Calculated properties

1. amorphous HfO2 with 6.7 OH per nm², reaction O-[C3H9Si]* + GaMe3 → O-GaMe2* + [C3H9Si]Me (GaMe3 = trimethylgallium) at a full inhibitor layer of (dimethylamino)trimethylsilane (bound by SiMe3(NMe2) + H* → SiC3H9* + C2H7N; 2.5 per nm²), 1.19 nm² cell: optB88-vdW//r2SCAN+rVV10 (remark: not checked against measurements; one patch of a glass that a learned potential made) ETS − E(separated reactants) 1.69 eV, barrier height measured from the adsorbed state 2.40 eV, ΔE, separated reactants → adsorbed products -0.50 eV, ΔE, separated reactants → separated products 0.16 eV
2. bare TiN(100), reaction Ru(tmm)(CO)3 → Ru(tmm)(CO)2* + CO* (Ru(tmm)(CO)3 = tricarbonyl(trimethylenemethane)ruthenium) at a full inhibitor layer of butanoic acid (bound by nPrCOOH → C4H7O2* + ½ H2; 5.6 per nm²), less one molecule per cell,, 1.78 nm² cell: r2SCAN+rVV10 (remark: not checked against measurements; a higher saddle may lie on the way; from a constrained structure, not a true saddle) ETS − E(separated reactants) 2.04 eV, transition-state energy difference between the inhibited and uninhibited surfaces (inhibited − uninhibited, each at its best site) 2.81 eV
3. clean Ru(0001), reaction Hf(MeCp)2Me2 → HfC7H10* + C6H7* + CH3* (in which further bonds part too; Hf(MeCp)2Me2 = dimethylbis(methylcyclopentadienyl)hafnium), 1.57 nm² cell: r2SCAN+rVV10 (remark: this method missed its lab check on barriers; a higher saddle may lie on the way; a lower path may exist; other bonds change too; the saddle may be that of another motion) ETS − E(separated reactants) -2.93 eV
4. clean W(110), reaction Hf(MeCp)2Me2 → C14H19Hf* + H* (by C-H scission; Hf(MeCp)2Me2 = dimethylbis(methylcyclopentadienyl)hafnium) at a full inhibitor layer of (dimethylamino)trimethylsilane (bound by SiMe3(NMe2) → SiC5H14N* + ½ H2; 2.0 per nm²), less one molecule per cell,, 1.48 nm² cell: rev-vdW-DF2//r2SCAN+rVV10 (remark: not checked against measurements; other bonds change too) ETS − E(separated reactants) -1.97 eV, transition-state energy difference between the inhibited and uninhibited surfaces (inhibited − uninhibited, each at its best site) 0.10 eV, ΔE, separated reactants → adsorbed products -2.65 eV